According to transition-state theory on r2SCAN+rVV10, a single Ag adatom on Ag(111) under 1.5% biaxial tensile strain (remark: not checked against measurements; only a scale, as the barrier is under 3 kT) has a rate per path of hopping in the easiest direction (25 °C) of 1e+11 s⁻¹, a rate per path of hopping in the easiest direction (100 °C) of 1.8e+11 s⁻¹, a rate per path of hopping in the easiest direction (250 °C) of 3.2e+11 s⁻¹ and a rate per path of hopping in the easiest direction (400 °C) of 4.4e+11 s⁻¹.